Simulation summary

| Formula | Symmetry | System | Functional | Remark | Result |
|---|---|---|---|---|---|
| (0001) face of ruthenium bearing a layer of surface-bound Me-amd | - | 1.59 nm² cell, Me-amd: N,N'-dimethylacetamidinate | r2SCAN+rVV10//rev-vdW-DF2 | not checked against measurements | adlayer formation energy per adsorbate at 0.6 nm⁻², from CH$_{4}$(g), NH$_{3}$(g) and H$_{2}$(g) 2.83 eV; adlayer formation energy per adsorbate at 1.3 nm⁻², from CH$_{4}$(g), NH$_{3}$(g) and H$_{2}$(g) 2.94 eV; adlayer formation energy per adsorbate at 1.9 nm⁻², from CH$_{4}$(g), NH$_{3}$(g) and H$_{2}$(g) 3.05 eV; adlayer formation energy per adsorbate at 2.5 nm⁻², from CH$_{4}$(g), NH$_{3}$(g) and H$_{2}$(g) 3.12 eV; adlayer formation energy per adsorbate at 3.1 nm⁻², from CH$_{4}$(g), NH$_{3}$(g) and H$_{2}$(g) 3.19 eV; adlayer formation energy per adsorbate at 3.8 nm⁻², from CH$_{4}$(g), NH$_{3}$(g) and H$_{2}$(g) 3.33 eV |
| the reaction NbI* + H* → Nb* + HI* on Si-terminated NbSi2(10-12) | - | - | harmonic transition-state theory on r2SCAN+rVV10//rev-vdW-DF2 | the same calculation in rev-vdW-DF2 missed its lab check on barriers | 200 °C forward rate constant per site at unit coverages, log10(k/s⁻¹) -15.4; 300 °C forward rate constant per site at unit coverages, log10(k/s⁻¹) -10.3; 400 °C forward rate constant per site at unit coverages, log10(k/s⁻¹) -6.8 |
| gaseous Ca(NMe2)2 | - | - | PBE0-D3(BJ) | - | permanent dipole moment 3.46 D; E(HOMO) -4.85 eV; theoretical HOMO-LUMO separation 3.45 eV; zero-point energy (ZPE) 417.5 kJ mol⁻¹; entropy at 298 K and standard pressure 429 J/(mol K); strongest infrared absorption peak, harmonic wavenumber 2914 1/cm |
| cubic Au | Fm$\bar{3}$m | free-standing (110) slab, 3.06 nm thick,, 21 ML, T = 300 K, I ∥ [1$\bar{1}$0], atomic-sphere projection | r²SCAN | - | relative contribution of atomic layer 1 from the top to the ballistic conductance 4.6 %; relative contribution of atomic layer 2 from the top to the ballistic conductance 4.9 %; relative contribution of atomic layer 3 from the top to the ballistic conductance 4.7 %; relative contribution of atomic layer 4 from the top to the ballistic conductance 4.7 %; relative contribution of atomic layer 5 from the top to the ballistic conductance 4.8 %; relative contribution of atomic layer 6 from the top to the ballistic conductance 4.7 % |
| Si3Ge (P-4m2) with N on 12.5% of the Ge sites (1.5×10²¹ cm⁻³) | - | ordered alloy, periodic array of neutral dopants, at the undoped r2SCAN lattice, site symmetry m, no spin-orbit coupling | TASK on r2SCAN geometries | not checked against measurements; another form is close in energy, and other methods may prefer it; other states lie between the host-like edges | theoretical Δ(E$_{C}$ − E$_{V}$) on doping for the host-like band edges 0.034 eV |
| LiTaO3 | R3c | LiNbO3-type structure, in tension along [0001], other stresses relaxed | PBEsol | the same calculation in r2SCAN missed its lab check; in r2SCAN an instability sets in before the peak | ideal tensile strength (first maximum of the true stress) 30.6 GPa |
| gaseous Mo(OH) | - | name: hydroxomolybdenum | ωB97M-V//ωB97X-D3(BJ) | not checked against measurements | first vertical ionization energy 7.48 eV; IE_ad 7.39 eV; vertical electron affinity (VEA) 0.69 eV; EA_ad 0.74 eV; vertical detachment energy of the anion 0.75 eV |
| reaction SiHCl2* → SiHCl* + Cl* on Si-terminated ZrSi2(021) (axes c < a < b) | - | - | harmonic transition-state theory on optB88-vdW//rev-vdW-DF2 | the same calculation in rev-vdW-DF2 missed its lab check on barriers | log10 of the forward rate constant in s⁻¹ at 200 °C 7.9; log10 of the forward rate constant in s⁻¹ at 300 °C 8.7; log10 of the forward rate constant in s⁻¹ at 400 °C 9.2; log10 of the reverse reaction rate per site in s⁻¹ at unit coverages and 300 °C 3.8 |
| zinc-blende GaAs | F$\bar{4}$3m | sulfur substituting for arsenic, +1 charge state, 1 × 10²⁰ defects per cm³, excluding phonon scattering by free carriers | PBEsol (partly with r2SCAN force constants) + T-matrix and Boltzmann transport | the same calculation in r2SCAN missed its lab check on dopants that give free carriers | lattice thermal conductivity at 300 K with defect scattering from the mass difference only 33.2 W m-1 K-1 |
| the reaction AlH(CH3)2* → AlH(CH3)* + CH3* on Al/Sc-terminated Al3Sc(111) | - | - | harmonic transition-state theory on RPBE//rev-vdW-DF2 | - | log10 of the forward rate constant in s⁻¹ at 200 °C 7.8; log10 of the forward rate constant in s⁻¹ at 300 °C 8.7; log10 of the forward rate constant in s⁻¹ at 400 °C 9.3; log10 of the reverse reaction rate per site in s⁻¹ at unit coverages and 300 °C 7.8; log10 of the reaction probability per gas-surface collision at 300 °C -1.4 |
| monoclinic HfO$_{2}$ | P2$_{1}$/c | cleavage along the (010) plane, monoclinic baddeleyite phase, a < b < c, β = 100°, cleaved between atomic layers 0.08 Å apart, both surfaces O-terminated | r²SCAN | - | broken-bond density 30.1 per nm²; longitudinal modulus along the plane normal 446 GPa |
| SiCl$_{2}$(ads) → SiCl(ads) + Cl(ads) on the Mo(111) surface | - | - | rev-vdW-DF2 | not checked against measurements | energy of reaction with all species adsorbed separately -1.22 eV |
| monoclinic HfZrO$_{4}$ | P2$_{1}$ | carbon substituting for zirconium, atomically ordered alloy | HSE06 | the carriers may be the host's own; a charge may not be stable; the host's gap may be too narrow | trap level E$_{t}$ − E$_{v}$ (+4/+2) 0.75 eV; trap depth E$_{c}$ − E$_{t}$ (+4/+2) 4.99 eV; trap level E$_{t}$ − E$_{v}$ (+2/0) 0.96 eV; trap depth E$_{c}$ − E$_{t}$ (+2/0) 4.79 eV |
| interstitial O$_{2}$ in a-InGaZnO$_{4}$ | - | site bordering a void, geometry at charge 0: spin-triplet O$_{2}$, both O atoms without metal bonds | HSE06 (relaxed in HSE06) | a learned potential made the glass; not checked against measurements, and a related check on crystals missed; one site in one model; includes a lasting rearrangement of the glass | trap depth E$_{c}$ − E$_{t}$ (0/−1) 1.04 eV |
| Ga/Cl co-substituted TiO$_{2}$ (α-PbO$_{2}$ type, 8 f.u., 2 Ga replacing Ti and 2 Cl replacing O) | - | stress-free, lowest-energy arrangement identified | HSE06 on r2SCAN+rVV10 geometries | the same calculation in r2SCAN+rVV10 missed its lab check; the α-PbO2-type cell is partly reconstructed; these methods wrongly put other TiO2 phases below rutile; the α-PbO2-type cell's phonons weren't tested | total energy with respect to the rutile phase 37.8 meV per formula unit |
| wet chemical oxidation of the Ge-Si bond in SiGe (cluster model GeH(GeH$_{3}$)$_{2}$-SiH$_{3}$) by aqueous H$_{2}$O$_{2}$ | - | stepwise oxidation mechanism, 3 additional explicit waters, etchant concentration 1 mol/L | ωB97M-V/SMD//B3LYP-D4 | this method missed its lab check | electronic energy of the pre-reaction complex with respect to the separated reactants -26.3 kJ mol⁻¹; ΔE$_{el}$(separated reactants → TS1, Si–O formation + 2 H transfers) 49.3 kJ mol⁻¹; electronic energy of the intermediate relative to the separated reactants (with the bond whole) 48.4 kJ/mol; electronic energy of the second transition state relative to the separated reactants (Ge-O forms, Ge-Si breaks, O-O breaks and 2 H transfers) 75.9 kJ/mol; electronic energy change from the isolated reactants to the product complex -455.5 kJ mol⁻¹ |
| clean ($\bar{1}$11) face of ZrO$_{2}$ in the monoclinic phase | - | surface O atom (bonded to 3 Zr, and to Hf of the adsorbate; 0.6 Å below the adsorbate-free surface's top heavy atom) beside the adsorbed product of the step Hf(NEtMe)4 → Hf(NEtMe)3* + NEtMe*, adsorbed at an areal density of 0.75/nm² | PBEsol ΔSCF on r2SCAN+rVV10 geometries | its lab check passed, but had no case like this; the product may have lower forms | O 1s core-level binding energy (CLBE, from the surface's pre-adsorption vacuum level, aligned to one measured peak) 535.71 eV; O 1s BE shift from the substrate signal 0.37 eV |
| clean Pt(111) | - | HfCl4 adsorbed on a full inhibitor layer of (dimethylamino)trimethylsilane (bound by SiMe3(NMe2) → SiC5H14N* + ½ H2; 1.8 per nm²), less one molecule per cell,, slab cell with a surface area of 1.67 nm² | r2SCAN+rVV10 | - | closest approach of the molecule's Cl to any surface Pt atom 2.44 Å; closest approach of the molecule's Hf to any surface Pt atom 2.70 Å; vertical distance of the precursor's Hf above the undisturbed layer's highest heavy atom -2.5 Å; net charge of the adsorbed molecule by Bader charge analysis -0.05 e |
| cubic BAs | F$\bar{4}$3m | carbon substituting for arsenic complexed with a hydrogen interstitial defect, lowest-energy configuration for each charge state | DD-r2SCAN | not checked against measurements | relaxation volume in charge state 0 -8.5 Å3; formation energy sensitivity to equibiaxial tensile strain in the (001) plane for the defect with charge 0, ∂E$_{form}$/∂ε 118 meV/%; rate of change of the formation energy with uniaxial-stress tensile strain along [110], q = 0, lowest value over orientations 13 meV/%; strain derivative of the defect formation energy for uniaxial stress along [110] (tensile strain positive), charge state 0, maximum over defect orientations 103 meV/% |
| amorphous SiO$_{2}$ surface model (OH coverage = 4.1 nm⁻²) | - | band of the bend of OH bonded to Si (mixed with the Si-O stretch of OH bonded to Si; motion of the slab's own bonds; the 2nd highest in wavenumber of 4 such; one mode per cell) at the reacting site before the step O-H* + SiMe2(NMe2)2 → O-SiMe(NMe2)2* + CH4, A$_{cell}$ = 1.5 nm² | r2SCAN+rVV10 | such values missed their lab check in r2SCAN+rVV10; one small patch, and a learned potential made the glass | wave number (harmonic) 1063 1/cm |
| a-InGaZnO (In:Ga:Zn = 5:1:6) | - | O atom (neighbours Zn at 2.03 Å (which has 4 O), Zn at 2.08 Å (4 O), In at 2.25 Å (5 O), In at 2.26 Å (6 O); 2.56 Å from the defect) at interstitial H (charge 0; as H on metal; nearest metals Zn at 1.7 Å, Zn at 2.0 Å, Zn at 2.5 Å, In at 2.6 Å and Zn at 3.0 Å) | LAK on r2SCAN geometries | a learned potential made the glass; the structure isn't a minimum in HSE06; this form is never the stable one in HSE06 | Fermi contact coupling A$_{iso}$ of ¹⁷O -24.9 MHz; oxygen-17 principal hyperfine parameter A of smallest magnitude -12.6 MHz; ¹⁷O HFC tensor principal value of intermediate magnitude -12.9 MHz; oxygen-17 principal hyperfine parameter A of largest magnitude -49.1 MHz |
| Sr and Hf co-doped wurtzite AlN (4.17% and 4.17% of cation sites, respectively) | - | fully relaxed, single Al$_{44}$Sr$_{2}$Hf$_{2}$N$_{48}$ SQS, single domain | PBEsol | not checked against measurements | elastic constant C$_{11}$ 332 GPa; elastic constant C$_{12}$ 134 GPa; elastic constant C$_{13}$ 112 GPa; elastic constant C$_{33}$ 303 GPa; elastic constant C$_{44}$ 98 GPa |
| monoclinic Al$_{8}$Mo$_{3}$ | C2/m | missing molybdenum atom, lattice parameter β = 101 deg | PBEsol + transition-state theory with r2SCAN vibrations | the same calculation in r2SCAN missed its lab check on diffusion in compounds; a lower path may exist | log₁₀ of the defect's own diffusivity parallel to b (cm²/s, not multiplied by defect concentration) at 300 °C -32.2 |
| amorphous TiO$_{2}$ film surface with an areal OH density of 4.1/nm² | - | reaction O-H* + MoO2Cl2 → O-MoO2Cl* + HCl at a full inhibitor layer of butylphosphonic acid (bound by BuPO3H2 + OH* → PC4H10O3* + H2O; 3.4 per nm²), less one molecule per cell,, supercell area 1.46 nm², p$_{gas}$ = 10 Pa | transition-state theory on HSE06-D3(BJ)//r2SCAN+rVV10 | not checked against measurements; a lower path may exist; an unconfirmed saddle; one patch of a glass that a learned potential made; the reference layer relaxed to a lower form; with estimated vibrations | activation energy of the reaction from the adsorbed state, from the local Arrhenius slope at 400 °C 1.32 eV; base-10 logarithm of the unimolecular rate constant from the adsorbed state in s⁻¹ at 400 °C 3.4; log10 of the reactive sticking coefficient at 400 °C -8.6 |